compound & space group & system & theory & remark & result \\
\hline
amorphous In-Zn oxide (In:Zn = 1:3) & - & Zn atom (bonded to 4 O; 3.96 Å from the defect) at an O vacancy with one H 3.4 Å away (charge -1; as H on metal; the missing O was bonded to 4 Zn; the metals nearest to the vacant site are In at 1.8 Å, Zn at 1.9 Å, Zn at 1.9 Å, Zn at 2.7 Å and Zn at 3.1 Å) & LAK on r2SCAN geometries & such values missed their lab check; a learned potential made the glass; it may ionize in a larger cell; metals trap two of the electrons, and in HSE06 such forms are almost never as stable as charge +1 & electric quadrupole interaction constant C_Q(⁶⁷Zn) 23.8 MHz \\
amorphous In-Ga-Zn oxide (In:Ga:Zn = 1:3:2) & - & Ga atom (with a share of the trapped electrons; neighbours O at 1.81, 1.93 and 1.99 Å; nearest metal Ga at 2.66 Å; 1.48 Å from the defect) at an O vacancy (charge 0; the missing O was bonded to 2 Ga and 1 Zn; nearest metals Ga at 1.5 Å, Ga at 1.5 Å, Zn at 2.0 Å, Ga at 2.9 Å and Zn at 3.5 Å) & HSE06 on r2SCAN geometries & such values missed their lab check; a learned potential made the glass & ⁷¹Ga QCC (C_Q) -25.1 MHz; quadrupolar asymmetry 0.65 \\
alpha-Al$_{2}$O$_{3}$ & R-3c, no. 167 & Co substituting for Al, charge -1, spin 3/2, about C3 symmetry, nucleus: Al with 6 O at 1.83 to 2.02 Å, 2.78 Å from the atom with the most spin, mean of 3 alike & DD-PBE0 on HSE06 geometries & the isotropic part lacks core polarization & ²⁷Al Fermi contact coupling A$_{iso}$ -0.25 MHz; ²⁷Al dipolar hyperfine coupling b (A$_{∥}$ = a$_{iso}$ + 2b) 0.87 MHz \\
cubic Ge & Fd-3m, no. 227 & Ag interstitial at the Lomer dislocation, Burgers vector 1/2⟨110⟩, line along ⟨110⟩, glide plane (001), core structure: 5/7 ring, one defect per 16.1 Å of line & HSE06 on r2SCAN geometries & the same calculation in r2SCAN missed its lab check in Si; an electronic state is unsure; the crystal between the cell's cores is strongly sheared & binding energy to the dislocation (positive = attractive) at a Fermi level 0.05 eV above the VBM 1.11 eV; binding energy to the dislocation (positive = attractive) at a Fermi level 0.14 eV above the VBM 1.11 eV \\
N dangling bond bonded to two Si and one Al, close to the interface of Si$_{3}$N$_{4}$ on polar Al$_{0.25}$Ga$_{0.75}$N faces & - & 1.2 Å into the amorphous Si3N4 from interface 1, the metal face, (0001), of Al0.25Ga0.75N against Si3N4, total charge 0, reaction: N-H → bare N + H on a nearby anion & RPBE & one path at one site in one model; not checked against measurements & forward reaction barrier 0.52 eV; reverse activation energy 0.61 eV; ΔE$_{rxn}$ -0.10 eV \\
amorphous In-Ga-Zn oxide (In:Ga:Zn = 1:4:1) & - & O atom (bonded to 3 Ga; 3.02 Å from the defect) at interstitial H (charge +1; as a hydroxyl; nearest metals Ga at 2.4 Å, Ga at 2.4 Å, Ga at 2.8 Å, Zn at 2.9 Å and Ga at 3.0 Å) & DFT-r2SCAN & such values missed their lab check; a learned potential made the glass; the sign means little, as η is near 1 & ¹⁷O quadrupole coupling constant (C_Q) 3.21 MHz; quadrupolar asymmetry 0.99 \\
Re_5 on Si(111):CH$_{3}$, one CH$_{3}$ per outermost Si atom & - & lowest form found, unreacted with the surface & rev-vdW-DF2 & the same calculation in r2SCAN+rVV10 missed its lab check & ΔE per atom relative to bulk metal 4.15 eV; average binding energy per atom of the supported cluster, free-atom reference (positive = bound) 3.93 eV \\
elementary step Al(N(CH$_{3}$)$_{2}$)3* + ZrBr$_{4}$* → Al(N(CH$_{3}$)$_{2}$)3Br* + ZrBr$_{3}$* over the Al-terminated D023 ZrAl$_{3}$(110) slab & - & - & rev-vdW-DF2 & this method missed its lab check & activation energy relative to the separately adsorbed reactants 1.38 eV \\
(01-12) InF$_{3}$ & - & reaction In* + 3 F* + PEt3(g) → In vacancy + InF3(PEt3)(g) at a top In atom (originally bonded to 6 F), 1.17 nm² cell & HSE06-D3(BJ)//r2SCAN+rVV10 & not checked against measurements & total reaction energy per atom removed 2.94 eV \\
amorphous InGaZnO$_{4}$ surface carrying 6.9 × 10¹⁴ OH/cm² & - & band of the Ga-O stretch of OH bonded to Ga (2 modes per cell) at the reacting site after the step O-GaMe2* + H2O → O-GaMe(OH)* + CH4 (earlier: GaMe3 binds at O-H and loses Me as CH4), 1.2 nm² cell & rev-vdW-DF2 & not checked against measurements; one small patch, and a learned potential made the glass; the product may have lower forms & IR intensity per cell with the field normal to the surface 11 km/mol \\
bare Ru(0001) & - & C atom (bonded to H, 2 C and Mo; C-C 1.47 to 1.48 Å, C-Mo 2.23 Å) of intact adsorbed Mo(C6H6)2, coverage 0.99 per nm² & RPBE ΔSCF on r2SCAN+rVV10 geometries & its lab check passed, but had no case like this; partly dissociated, with a bond stretched by over 18%; at best metastable, as a reacted form is lower & E$_{B}$(C 1s) (E$_{F}$ = 0, calibrated to one experimental line) 283.71 eV \\
C₃≡Si• centre near the nitrided SiO$_{2}$/4H-SiC interfaces on the polar faces & - & 0.7 Å into the 4H-SiC from interface 1, the Si face, (0001), of 4H-SiC against nitrided SiO2, total charge 0, reaction: Si-H + NH3 → Si-NH2 + H2 & RPBE & one path at one site in one model; an end point may not be fully relaxed; not checked against measurements & forward reaction barrier 0.51 eV; reverse activation energy 0.17 eV; ΔE$_{rxn}$ 0.34 eV \\
hydroxylated α-cristobalite SiO$_{2}$(101) (single silanols, 4.9 OH/nm²) & - & Cl atom (in Cl3HOV; bonded to V; one of 2 alike) of the adsorbed product of the step O-H* + VOCl3 → O-VCl3(OH)*, coverage 0.61 per nm² & PBEsol ΔSCF on r2SCAN+rVV10 geometries & not checked against measurements; the product may have lower forms & ΔBE(Cl 2p3/2) vs. Cl bonded to V in VOCl$_{3}$(g) -1.72 eV \\
vacuum-separated ZrO$_{2}$ (101) slab containing 5 cation planes and constructed from the nonpolar orthorhombic structure (space group Pbcn) & - & indexed on a 5.0 × 5.6 × 5.2 Å cell, bare & one-shot HSE06 on r2SCAN+rVV10 orbitals and geometries & not checked against measurements; the Pbcn crystal isn't quite a minimum; it may have no barrier to the lower form; only metastable & surface formation energy (mean of both faces) 1.52 J/m² \\
As1 Ga1 & - & Ta substituting for Ga, charge +2, atom: As with 1 Ta at 2.47 Å and 3 Ga at 2.53 Å, 2.5 Å from the defect & r2SCAN ΔSCF & such values missed their lab check; one k-point can split like atoms by about 0.3 eV; less sure, as charge may have moved towards the hole & As 3d core-level shift (CLS) referenced to the ideal bulk crystal 0.51 eV; screening contribution to the As 3d binding-energy shift with respect to the pristine crystal -0.03 eV \\
Si on Ga's site near the interface of amorphous Al2O3 on amorphous InGaZnO4 & - & 0.3 Å into the amorphous InGaZnO4 from interface 2, at a site bonded to 5 O & DFT-HSE06 & one site in one model; involves a charge at which the stack's own anions bond to each other; not converged with the cell's size; an unsure charge correction; this method missed its lab check; includes rebonding & 1D configuration coordinate offset ΔQ, charge states +3/+1 20.6 amu^½ Å \\